Calculated properties

Task: estimate the r2SCAN+rVV10 result for the reaction Si2H6(g) → Si2H5* + H* (dissociative adsorption) at the two atoms of one dimer (bare Si and bare Si) on clean Si(001)-2×1 at an in-plane strain of +1.5% (in-plane supercell area 2.44 nm²).
Answer: transition-state interatomic distance of the Si–Si bond made in the reaction 2.95 angstrom, d(H–Si) at the TS (bond formed) 1.63 angstrom, transition-state interatomic distance of the Si–H bond broken in the reaction 1.68 angstrom and lower limit of the transition-state imaginary frequency 133 cm-1

Task: estimate the r2SCAN+rVV10 result for the reaction Si2H6(g) → SiH3* + SiH3* (dissociative adsorption; the two halves go to the two atoms of one dimer) at whichever two nearby dimer atoms give the lowest path (bare Si and bare Si) on clean Ge(001)-(2×1) surface with Si as the topmost atomic layer (in-plane supercell area 2.56 nm²).
Answer: Si-Si distance at the transition state (a bond that the reaction forms, shorter of two) 2.54 Å, Si-Si distance at the transition state (a bond that the reaction forms, longer of two) 2.83 Å, R(Si-Si) in the transition-state geometry, bond broken 2.53 angstrom and lower limit of the transition-state imaginary frequency 216 cm-1